Within HSE06 ΔSCF on r2SCAN geometries, an O atom (neighbours Ga at 1.82 Å (which has 4 O), Zn at 1.94 Å (4 O), In at 2.13 Å (4 O); 2.93 Å from the defect) at an O vacancy holding one H (charge -1; as H on metal; the missing O was bonded to 1 In and 2 Ga; nearest metals Ga at 1.6 Å, In at 2.1 Å, Ga at 2.5 Å, Zn at 3.4 Å and In at 3.5 Å) in low-density amorphous structure of InGaZnO4 at 5.53 grams per cubic centimetre (remark: not checked against measurements; a learned potential made the glass; metals trap two of the electrons, and in HSE06 such forms are almost never as stable as charge +1; includes a lasting rearrangement of the glass; without the cell's charged background, about 0.2 eV higher per unit of positive charge) is found to have a XPS chemical shift ΔE_b of the O 1s level relative to its mean in the defect-free film of 0.04 eV.